Computed values

crystal & symmetry & system & method & remark & result \\
\hline
Cs$_{2}$CaF$_{4}$ (001) surface & No. 139 & t$_{film}$ = 7.4 Å & SevenNet-l3i5 (machine-learned potential) & - & surface energy 0.14 J m-2 \\
SnGe$_{3}$Si$_{12}$ & No. 8 & neutral V$_{\mathrm{Si}}$ defect (site 3 of 12), 48-atom simulation cell & r2SCAN & doubtful: the moment doesn't fit the electron count, so bands are partly filled on this k-mesh & total spin magnetic moment of the cell 1.107 Bohr magnetons; largest local magnetic moment (spin contribution) 0.200 Bohr magnetons \\
Ca$_{4}$Ag$_{2}$InGa & No. 166 & Zn$_{\mathrm{Ga}}$ defect, 1 out of 4 & PBEsol & - & electronic density of states near the Fermi level (within about 0.4 eV) 0.632 states/eV per atom \\
cinnabar (HgS) & No. 154 & Si$_{\mathrm{Hg}}$ defect, 1 out of 12 & rVV10 & - & energy of substitution 0.82 eV \\